First-principles data

[DFT (PBEsol)] rhombohedral BiLaO6Sr2 [No. 148], in the Ca2LaBiO6 lattice: calculated band gap = 2.52 eV
[r2SCAN+SOC] monoclinic CMo2NRu2 [No. 6]: energy of formation = 0.06 eV per atom
[DFT-LDA] orthorhombic ordered Ga0.5Al0.5P [No. 26]: energy of formation = -0.52 eV per atom
[DFT (PBEsol)] hexagonal InPtZr [No. 189]: bulk modulus = 157 GPa
[HSEsol] monoclinic BeMn3S4 [No. 8]: calculated band gap = 3.42 eV
[hybrid DFT (HSE06)] orthorhombic ordered Ba0.5Sr0.5Mg2 [No. 44]: calculated band gap = 0.00 eV
[DFT-LDA] orthorhombic Ag4CuRuSc4 [No. 65]: density of states within about 0.4 eV of the Fermi level = 0.566 states/eV per atom
[hybrid DFT (HSE06)] cubic CuHfInNi [No. 216], under biaxial strain of -3% in the (001) plane (remark: without LO-TO splitting): top optical phonon = 191 cm⁻¹
[DFT-LDA] cubic InMgY2 [No. 225], in the MgSc2In lattice: density of states within about 0.2 eV of the Fermi level = 0.647 states/eV per atom, mean Fermi velocity = 2.487 10⁵ m/s
[PBEsol+DMFT] V4CrFe [P4/mmm], +1% biaxial strain in the (001) plane: calculated band gap = 0.00 eV
[rVV10] monoclinic S2Se4V2Zr [No. 5] (remark: without LO-TO splitting): top optical phonon = 322 cm⁻¹
[HSEsol] tetragonal CaCu2SiTe4 [No. 121] (remark: doubtful: the cell is unstable against strain in DFT): elastic constant C44 = 10.03 GPa, Poisson's ratio (Hill average) = 0.403, longitudinal speed of sound in a polycrystal = 3.416 km/s, transverse speed of sound in a polycrystal = 1.375 km/s, elastic Debye temperature = 151.3 K
[SevenNet-0 (machine-learned potential)] cubic CdIrNiPb [No. 216] (remark: doubtful: the cell is unstable against strain in DFT): shear modulus (Hill average) = 17.63 GPa, Young's modulus (Hill average) = 50.58 GPa, elastic constant C11 = 136.5 GPa, elastic constant C12 = 124.2 GPa, elastic constant C44 = 34.48 GPa, Poisson's ratio (Hill average) = 0.434
[DFT (PBEsol)] In4GeBi2S [I-42m]: energy of formation = -0.03 eV per atom
[M06-SX] HgZnSe2 [R3m]: calculated band gap = 0.89 eV
[DFT (r2SCAN)] monoclinic AlZn3 [No. 12], under biaxial strain of +1% in the (010) plane (remark: doubtful: the k-mesh, or the interpolation on it, may be too coarse): volume = 15.1 Å³ per atom
[TPSS] cubic Be5Co [No. 216]: density of states within about 0.2 eV of the Fermi level = 0.460 states/eV per atom
[DFT (r2SCAN)] monoclinic ordered Y2NBr0.5Cl2.5 [No. 8]: mean electron mass = 1.45 electron masses
[SevenNet-l3i5 (machine-learned potential)] TiNiCuAl [P-6m2]: energy of formation = -0.42 eV per atom
[DFT (PBEsol)] monoclinic InNa5O4 [No. 12]: mean electron mass = 0.33 electron masses
[MS1] Zr2CSb [P63/mmc]: energy of formation = -0.87 eV per atom
[AM05+SOC] tetragonal MgNiO2 [No. 141], under biaxial strain of +1% in the (001) plane (remark: not the ground state): density of states within about 0.2 eV of the Fermi level = 0.440 states/eV per atom, largest spin moment on one atom = 1.219 μB, largest orbital moment on one atom, in size = 0.124 μB
[DFT-LDA] Rb2TeO2F4 [I4/m], -0.8% uniaxial strain along [001]: volume = 16.3 Å³ per atom
[SevenNet-0+D3(BJ) (machine-learned potential)] SnBr2I2 [C2/c], at 1.5 GPa (remark: without LO-TO splitting): top optical phonon = 245 cm⁻¹